marcasite-type FeSe2, +2.4% biaxial strain in the (100) plane by PBEsol -> maximum distance from Fe to its first-shell neighbors 2.368 angstrom, perpendicular strain ε⊥ along the (100) normal -1.470 %